First-principles data

Q: What does GFN1-xTB (tight binding) give for GeSi7C8 in R3m?
A: The conduction-band effective mass is 0.62 m_e.

Task: estimate the LDA result for In$_{3}$GaSe$_{2}$S$_{2}$ in P3m1, trigonal.
Answer: conduction-band effective mass 0.11 m_e

Q: What does PBE+D3(BJ) give for Sn$_{3}$S$_{5}$Se in P3m1, trigonal (+3% uniaxial strain along [0001])?
A: The conduction-band effective mass is 0.41 m_e.

Task: estimate the PBE result for SrPbF4 in R-3m.
Answer: conduction-band effective mass 0.61 m_e

Task: estimate the PBE+D3(BJ) result for Cs$_{5}$SeCl$_{3}$ in P-62m, hexagonal.
Answer: conduction-band effective mass 0.52 m_e

Task: estimate the PBEsol result for Li$_{2}$TaNbO$_{6}$ in C2, monoclinic (-2% uniaxial strain along [010]).
Answer: conduction-band effective mass 1.47 m_e

Task: estimate the rev-vdW-DF2 result for Pb$_{3}$SnO$_{4}$ in Pm, monoclinic (+2% biaxial strain in the (001) plane) (remark: doubtful: the k-points may have missed a band edge, or a crossing of bands).
Answer: conduction-band effective mass 0.46 m_e

Q: What does SCAN give for AgAlTe2 in I-42d (+2.25% biaxial strain in the (001) plane)?
A: The conduction-band effective mass is 0.12 m_e.

Task: estimate the r2SCAN result for Ti3N2O3 in Cm (+0.5% biaxial strain in the (010) plane).
Answer: conduction-band effective mass 0.95 m_e

Q: What does LDA give for a sheet of In6Se5S?
A: The conduction-band effective mass is 0.18 m_e.

Q: What does PBE give for SnZrSiO6 in P2?
A: The conduction-band effective mass is 1.06 m_e.

Q: What does r²SCAN+rVV10 give for Al$_{4}$Se$_{3}$S in Cm, monoclinic (remark: doubtful)?
A: The conduction-band effective mass is 0.47 m_e.

Q: What does PBEsol give for BeCd$_{3}$Zn$_{3}$Se$_{7}$ in R3m, rhombohedral?
A: The conduction-band effective mass is 0.09 m_e.

Task: estimate the PBE result for Pb$_{2}$InPO$_{6}$ in Pmm2, orthorhombic.
Answer: conduction-band effective mass 0.29 m_e

Q: What does optB86b-vdW give for SnSi$_{5}$ in Imm2, orthorhombic (remark: doubtful)?
A: The conduction-band effective mass is 0.27 m_e.

Q: What does PBEsol give for Ga$_{2}$AlPAs$_{2}$ in I-4m2, tetragonal?
A: The conduction-band effective mass is 0.08 m_e.